DFT results

crystal & space group & theory & remark & ω$_{max}$(Γ) [cm⁻¹] \\
\hline
GaH$_{5}$Na$_{2}$ & P4/mmm & PET-OMAD-S (machine-learned potential) & without LO-TO splitting & 1571 \\
Hf2Cu6C & Fm-3m & PET-OMat-S (machine-learned potential) & without LO-TO splitting & 389 \\
PdB2SiO6 & R-3 & CHGNet 0.3.0 (machine-learned potential) & without LO-TO splitting & 1057 \\
Sn13C & I-4m2 & PET-OMat-S (machine-learned potential) & without LO-TO splitting & 307 \\